We ran r2SCAN+rVV10 on a substrate-free HfO2 film 6 cation layers thick, cut parallel to the (010) plane of the antipolar Pbca crystal (indexed on a 10.0 × 5.2 × 5.0 Å cell, with 2 HF taken up on each face per 50 Å² cell) (remark: not checked against measurements) and found that its average metal–fluorine bond distance for surface F bonded to 2 cations is 2.13 angstrom, its mean Bader charge q_B of μ_2-F at the surface is -0.76 e, its average metal–oxygen bond distance for surface O bonded to 2 cations is 1.98 angstrom, its mean Bader charge q_B of μ_2-O at the surface is -1.26 e, its average metal–oxygen bond distance for surface O bonded to 3 cations is 2.10 angstrom and its mean Bader charge q_B of μ_3-O at the surface is -1.33 e.